DFT-r2SCAN predicts that Mg2HfB6 [R-3m] has a density of 5.56 g/cm³, an energy above competing phases of 66 meV/atom, a cohesive energy of 5.63 eV/atom and a states at Fermi level of 0.21 per eV per atom.

DFT-r2SCAN predicts that LuNiZnSi2 [I-4m2] has a density of 7.80 g/cm³, an energy above competing phases of 34 meV/atom, a cohesive energy of 4.57 eV/atom and a states at Fermi level of 0.20 per eV per atom.